Computed values

gaseous SbCl2(PMe3), name: dichloro(trimethylphosphine)antimony
functional: ωB97M-V//ωB97X-D3(BJ)
remark: not checked against measurements
adiabatic ionization energy: 5.85 eV

gaseous Se(tBu)2, name: bis(tert-butyl)selenium
functional: CCSD(T)//ωB97X-D3(BJ)
remark: not checked against measurements
adiabatic ionization energy: 7.76 eV

gaseous WCl5(NiPr2), name: pentachloro(diisopropylamido)tungsten
functional: ωB97M-V//ωB97X-D3(BJ)
remark: not checked against measurements; the ion is at best metastable
adiabatic ionization energy: 8.53 eV

gaseous ScCpH, name: (cyclopentadienyl)hydridoscandium
functional: ωB97M-V//ωB97X-D3(BJ)
remark: not checked against measurements
adiabatic ionization energy: 5.91 eV

gaseous TeCl(NEt2), name: chloro(diethylamido)tellurium
functional: r²SCAN-D4//ωB97X-D3(BJ)
remark: not checked against measurements; the ion is at best metastable
adiabatic ionization energy: 7.41 eV

gaseous SeMe(NHtBu), name: (tert-butylamido)(methyl)selenium
functional: B2GP-PLYP-D3(BJ)//ωB97X-D3(BJ)
remark: not checked against measurements; the ion is at best metastable
adiabatic ionization energy: 7.24 eV
adiabatic electron affinity (the anion is in loosely held pieces): -0.10 eV
anion vertical detachment energy (the anion is in loosely held pieces): 2.20 eV

gaseous Y(OAc)2, name: bis(acetato)yttrium
functional: ωB97M-V//ωB97X-D3(BJ)
remark: not checked against measurements
adiabatic ionization energy: 5.10 eV

gaseous Co(NH2)(iPr-amd), name: amido(N,N'-diisopropylacetamidinato)cobalt
functional: r²SCAN-D4//ωB97X-D3(BJ)
remark: not checked against measurements; a ground state's spin is unsure
adiabatic ionization energy: 6.74 eV